{"compound": "an isolated pair of neutral C and Ge atoms", "system": "lowest electronic state found, head-on collision, by centre-of-mass energy", "method": "scalar-relativistic r2SCAN", "remark": "not checked against measurements", "apsis of the collision at 1000 eV [Å]": 0.3654, "apsis of the collision at 3000 eV [Å]": 0.2229}
{"compound": "single gas-phase pair of neutral Cr and Au atoms", "system": "lowest-energy state found, zero impact parameter, as a function of c.m. collision energy", "method": "scalar-relativistic PBE0", "remark": "not checked against measurements", "apsis of the collision at 1 eV [Å]": 1.909, "apsis of the collision at 3 eV [Å]": 1.805, "apsis of the collision at 10 eV [Å]": 1.608, "apsis of the collision at 30 eV [Å]": 1.376, "apsis of the collision at 100 eV [Å]": 1.098, "apsis of the collision at 300 eV [Å]": 0.867}
{"compound": "an isolated pair of neutral S and Pd atoms", "system": "lowest electronic state found, head-on collision, by centre-of-mass energy", "method": "scalar-relativistic MP2", "remark": "not checked against measurements", "apsis of the collision at 1000 eV [Å]": 0.551, "apsis of the collision at 3000 eV [Å]": 0.3772}
{"compound": "single gas-phase pair of neutral Si and Hf atoms", "system": "lowest-energy state found, zero impact parameter, as a function of c.m. collision energy", "method": "scalar-relativistic LDA", "remark": "not checked against measurements; lacks spin-orbit coupling, which matters here", "apsis of the collision at 1 eV [Å]": 1.740, "apsis of the collision at 3 eV [Å]": 1.668, "apsis of the collision at 10 eV [Å]": 1.503, "apsis of the collision at 30 eV [Å]": 1.289, "apsis of the collision at 100 eV [Å]": 1.029}
{"compound": "single gas-phase pair of neutral C and Co atoms", "system": "lowest-energy state found, zero impact parameter, as a function of c.m. collision energy", "method": "scalar-relativistic r2SCAN", "remark": "not checked against measurements; r2SCAN's free Co atom has a configuration that isn't the lowest in CCSD(T)", "apsis of the collision at 1 eV [Å]": 1.168, "apsis of the collision at 3 eV [Å]": 1.122, "apsis of the collision at 10 eV [Å]": 1.017, "apsis of the collision at 30 eV [Å]": 0.869, "apsis of the collision at 100 eV [Å]": 0.686, "apsis of the collision at 300 eV [Å]": 0.521}
{"compound": "single gas-phase pair of neutral N and Ag atoms", "system": "lowest-energy state found, zero impact parameter, as a function of c.m. collision energy", "method": "scalar-relativistic MP2", "remark": "not checked against measurements", "apsis of the collision at 1000 eV [Å]": 0.4358, "apsis of the collision at 3000 eV [Å]": 0.2814}
{"compound": "single gas-phase pair of neutral Pd and Cs atoms", "system": "lowest-energy state found, zero impact parameter, as a function of c.m. collision energy", "method": "scalar-relativistic PBE0", "remark": "not checked against measurements", "apsis of the collision at 1000 eV [Å]": 0.725, "apsis of the collision at 3000 eV [Å]": 0.524}
{"compound": "an isolated pair of neutral Xe and Pt atoms", "system": "lowest electronic state found, head-on collision, by centre-of-mass energy", "method": "scalar-relativistic Hartree-Fock", "remark": "not checked against measurements; lacks spin-orbit coupling, which matters here", "apsis of the collision at 3 eV [Å]": 2.100, "apsis of the collision at 10 eV [Å]": 1.821, "apsis of the collision at 30 eV [Å]": 1.567, "apsis of the collision at 100 eV [Å]": 1.285}
{"compound": "an isolated pair of neutral Rb and Cd atoms", "system": "lowest electronic state found, head-on collision, by centre-of-mass energy", "method": "scalar-relativistic r2SCAN", "remark": "not checked against measurements", "apsis of the collision at 1000 eV [Å]": 0.677, "apsis of the collision at 3000 eV [Å]": 0.4771}
{"compound": "single gas-phase pair of neutral Cd and Tl atoms", "system": "lowest-energy state found, zero impact parameter, as a function of c.m. collision energy", "method": "scalar-relativistic LDA", "remark": "not checked against measurements", "apsis of the collision at 300 eV [Å]": 1.020, "apsis of the collision at 1000 eV [Å]": 0.763, "apsis of the collision at 3000 eV [Å]": 0.561}
{"compound": "an isolated pair of neutral Ne and Cr atoms", "system": "lowest electronic state found, head-on collision, by centre-of-mass energy", "method": "scalar-relativistic MP2", "remark": "not checked against measurements", "apsis of the collision at 1 eV [Å]": 1.952, "apsis of the collision at 3 eV [Å]": 1.652, "apsis of the collision at 10 eV [Å]": 1.352, "apsis of the collision at 30 eV [Å]": 1.106, "apsis of the collision at 100 eV [Å]": 0.814, "apsis of the collision at 300 eV [Å]": 0.586}
{"compound": "single gas-phase pair of neutral Se and Br atoms", "system": "lowest-energy state found, zero impact parameter, as a function of c.m. collision energy", "method": "scalar-relativistic PBE0", "remark": "not checked against measurements", "apsis of the collision at 1 eV [Å]": 1.804, "apsis of the collision at 3 eV [Å]": 1.726, "apsis of the collision at 10 eV [Å]": 1.570, "apsis of the collision at 30 eV [Å]": 1.363, "apsis of the collision at 100 eV [Å]": 1.087, "apsis of the collision at 300 eV [Å]": 0.834}
{"compound": "single gas-phase pair of neutral Cl and Cd atoms", "system": "lowest-energy state found, zero impact parameter, as a function of c.m. collision energy", "method": "scalar-relativistic LDA", "remark": "not checked against measurements", "apsis of the collision at 1 eV [Å]": 1.795, "apsis of the collision at 3 eV [Å]": 1.709, "apsis of the collision at 10 eV [Å]": 1.538, "apsis of the collision at 30 eV [Å]": 1.315, "apsis of the collision at 100 eV [Å]": 1.035, "apsis of the collision at 300 eV [Å]": 0.803}
{"compound": "an isolated pair of neutral In and Ta atoms", "system": "lowest electronic state found, head-on collision, by centre-of-mass energy", "method": "scalar-relativistic MP2", "remark": "not checked against measurements; lacks spin-orbit coupling, which matters here", "apsis of the collision at 1 eV [Å]": 2.107, "apsis of the collision at 3 eV [Å]": 1.985, "apsis of the collision at 10 eV [Å]": 1.772, "apsis of the collision at 30 eV [Å]": 1.523, "apsis of the collision at 100 eV [Å]": 1.228}
{"compound": "single gas-phase pair of neutral O and F atoms", "system": "lowest-energy state found, zero impact parameter, as a function of c.m. collision energy", "method": "scalar-relativistic Hartree-Fock", "remark": "not checked against measurements; the basis may hold a barely bound electron too tightly", "apsis of the collision at 30 eV [Å]": 0.776}
{"compound": "single gas-phase pair of neutral Ca and Fe atoms", "system": "lowest-energy state found, zero impact parameter, as a function of c.m. collision energy", "method": "scalar-relativistic ωB97M-V", "remark": "not checked against measurements", "apsis of the collision at 1 eV [Å]": 2.122, "apsis of the collision at 3 eV [Å]": 1.700, "apsis of the collision at 10 eV [Å]": 1.386, "apsis of the collision at 30 eV [Å]": 1.149, "apsis of the collision at 100 eV [Å]": 0.896, "apsis of the collision at 300 eV [Å]": 0.693}